Within r2SCAN, BaCaFeN₂ (C2/m) (T/K = 600) is found to have a lattice thermal conductivity along the a axis of 3.6 W/m-K, a κL,b of 3.0 W/m-K and a LTC along the c-axis of 2.8 W/m-K.
Within r2SCAN, orthorhombic BaSi2 (Pnma) (at 600 K) is found to have a lattice thermal conductivity κL of 0.77 W/m-K, a kL (no isotope scattering) of 0.78 W/m-K, a lattice thermal conductivity κL for 100 nm grains of 0.63 W/m-K, a lattice thermal diffusivity (D_lat) of 0.56 mm²/s, a CV of 1.37 MJ/(m³ K) and an anharmonic linewidth/frequency (heat-capacity-weighted, %) of 7.0.
LaHf₂F₁₁ (Ibam) (T/K = 300) was studied in r2SCAN, where its lattice thermal conductivity along the a axis equals 1.3 W/m-K, its κL,b equals 1.2 W/m-K and its LTC along the c-axis equals 0.76 W/m-K.
Within r2SCAN, ordered BaW₀.₅Mo₀.₅O₄ (I-4) (T/K = 600) is found to have a lattice thermal conductivity along the a axis of 1.3 W/m-K, a κL,b of 1.3 W/m-K and a LTC along the c-axis of 1.2 W/m-K.
Mn₃PtO₈ (R-3m) (T/K = 600) was studied in r2SCAN+U+rVV10, where its lattice thermal conductivity along the a axis equals 36 W/m-K, its κL,b equals 36 W/m-K and its LTC along the c-axis equals 2.3 W/m-K.
Within r2SCAN, Ce₂N₂Se (P-3m1) (T/K = 600) is found to have a lattice thermal conductivity κL of 6.0 W/m-K, a kL (no isotope scattering) of 6.0 W/m-K, a lattice thermal conductivity κL for 100 nm grains of 4.4 W/m-K, a lattice thermal diffusivity (D_lat) of 2.8 mm²/s, a CV of 2.14 MJ/(m³ K) and an anharmonic linewidth/frequency (heat-capacity-weighted, %) of 3.1.
Within r2SCAN+U, NiNb₂O₆ (nickel niobate) (P321) (T/K = 300) is found to have a lattice thermal conductivity κL of 4.2 W/m-K, a kL (no isotope scattering) of 4.2 W/m-K, a lattice thermal conductivity κL for 100 nm grains of 3.1 W/m-K, a lattice thermal diffusivity (D_lat) of 1.5 mm²/s, a CV of 2.84 MJ/(m³ K) and an anharmonic linewidth/frequency (heat-capacity-weighted, %) of 2.9.
orthorhombic zinc germanium nitride (T/K = 300) was studied in r2SCAN, where its lattice thermal conductivity κL equals 64 W/m-K, its kL (no isotope scattering) equals 69 W/m-K, its lattice thermal conductivity κL for 100 nm grains equals 16 W/m-K, its lattice thermal diffusivity (D_lat) equals 25 mm²/s, its CV equals 2.59 MJ/(m³ K) and its anharmonic linewidth/frequency (heat-capacity-weighted, %) equals 0.72.